Crystal	Symmetry	System	Method	Remark	Binding energy of interstitial Br to the vacancy (positive if they attract, without zero-point energy) [eV]	Binding energy of interstitial Br to the vacancy (positive if they attract, with zero-point energy from r2SCAN) [eV]
Mo	Im3̄m, No. 229	Br–vacancy complex, Br coordinated by 14 Mo	r²SCAN+rVV10 on rescaled r²SCAN geometries	not checked against measurements; the small cell strains the interstitial, raising its energy	8.49	8.53